crystal, space group, method, Fermi-level density of states g(EF) in the presence of SOC [per eV per atom]
Sr3Au9Ga2, "Immm, orthorhombic", r2SCAN meta-GGA, 0.35